At the r2SCAN level, MgZn2S2Se (I-4m2) (+1.5% shear strain between [110] and [001]) shows a mean phonon thermal conductivity κ_ph at a temperature of 300 K of 11.92 W/(m·K), a κ_L perpendicular to c at 300 K of 13.07 W/(m·K) and a κ_l,avg (300 K, no isotope scattering) of 12.32 W/(m·K). According to PBEsol+D3, Hg4SeTe3 (Pm) has a volume per atom of 32.4 A^3/atom. According to HISS+SOC, HfTaNb (Imma) has a theoretical band gap of 0.00 eV. At the HSE06+D3(BJ) level, WSnS4 (P-6m2) shows a CBM effective mass of 0.55 mₑ. At the r2SCAN level, Sn2GeC9 (P3m1) shows a mean density of states in a window of roughly ±0.4 eV centred on E_F of 0.166 states/eV per atom. According to HSE12, Ba2LaNdN2 (P4mm) has a net magnetic moment μ of 0.50 μB per atom. According to LDA, BaCaAg4S4 (C2/m) has a volume per atom of 20.8 A^3/atom. At the HSE06 level, MgLaAgP2 (Cm) shows a theoretical band gap of 1.29 eV.